Computed values

Within r²SCAN, Co_i in ScNiP [Pnma] is found to have a change in total cell magnetisation on addition of one cobalt atom of 0.85 μB.
Within r²SCAN, Co_i in WCo7 [P-6m2] is found to have a change in total cell magnetisation on addition of one cobalt atom of 14.31 μB.
Co_i in HfZr5N5 [C2/m] was studied in r²SCAN, where its change in total cell magnetisation on addition of one cobalt atom equals 0.00 μB.